Simulation summary

1. amorphous O-Hf-Si (16.7 at.% Hf and 16.7 at.% Si, balance O), point defect Te_Hf, mean across sites: HSE06 (remark: this method failed its lab check; a learned potential made the glass) E(2+/+) - E_VBM 1.39 eV, E_CBM - E(2+/+) 4.55 eV, E(+/0) - E_VBM 0.86 eV, E_CBM - E(+/0) 5.08 eV, E(0/−) - E_VBM 4.26 eV, E_CBM - E(0/−) 1.68 eV